DFT results

1. BaAgZn2 (R-3m): rev-vdW-DF2 (remark: doubtful: it includes the strain energy of another functional's geometry) heat of formation -0.21 eV atom⁻¹
2. CaAuInGa (Cmc2<sub>1</sub>): MS1 (remark: doubtful: it includes the strain energy of another functional's geometry) heat of formation -0.63 eV atom⁻¹
3. Mo<sub>3</sub>GeSi<sub>5</sub> (Imm2): PET-OMAD-S (machine-learned potential) heat of formation -0.53 eV atom⁻¹
4. Mg<sub>2</sub>Cd<sub>4</sub>S<sub>5</sub>Te (Cm): HSE06 hybrid DFT heat of formation -0.92 eV atom⁻¹